compound; case; method; remark; result
reaction Rh(EtCp)(cod)* → Rh(cyclo[CH2CH2CHCHCH2CHCHCH])(EtCp)* + H* on Rh(211) precovered with 7.9 NH per nm²; 1.78 nm² cell, cod: 1,5-cyclooctadiene; r2SCAN+rVV10//rev-vdW-DF2; "the same calculation in rev-vdW-DF2 missed its lab check on clean surfaces' barriers; any barrier to entering the layer is left out; the slab's lower magnetic state isn't used"; energy of the transition state relative to the gas-phase reactant -0.30 eV
the reaction CH3CH2OH* → CH3CHOH* + H* on Ir(111) precovered with 1.9 (EtCp) per nm²; 1.61 nm² cell; optB88-vdW//rev-vdW-DF2; "the same calculation in rev-vdW-DF2 missed its lab check on clean surfaces' barriers; any barrier to entering the layer is left out"; energy of the transition state relative to the gas-phase reactant -0.01 eV
reaction MoCp(CO)2(NO)* → MoCp(CO)(NO)* + CO* on Mo(110) precovered with 9.1 CO per nm²; periodic surface cell of 1.75 square nanometres; rev-vdW-DF2; "this method missed its lab check on clean surfaces' barriers; the barrier may be too high, as the path starts above the reactants' lowest state; any barrier to entering the layer is left out"; energy of the transition state relative to the gas-phase reactant -3.55 eV
Si3H8(ads) → SiH3SiH2SiH2(ads) + H(ads) on Si-terminated tetragonal MoSi2(112), PF3-precovered at 4.0 nm⁻²; periodic surface cell of 1.24 square nanometres; optB88-vdW//rev-vdW-DF2; "the same calculation in rev-vdW-DF2 missed its lab check on clean surfaces' barriers; the layer has a lower arrangement that the search missed; the surface itself rearranges; counts from the reactant's rearranged layer; the top may be too high, as its layer is in a higher form than the reactant's; the search may have missed a lower arrangement of the layer"; "energy of the transition state relative to the gas-phase reactant -0.21 eV; energy of the transition state less that on the clean surface, both relative to the gas 0.05 eV"
HCHO(ads) → HCO(ads) + H(ads) on Ru(0001) at a PF3 precoverage of 2.9 nm⁻²; periodic surface cell of 1.02 square nanometres; optB88-vdW//rev-vdW-DF2; "the same calculation in rev-vdW-DF2 missed its lab check on clean surfaces' barriers; any barrier to entering the layer is left out"; energy of the transition state relative to the gas-phase reactant -1.15 eV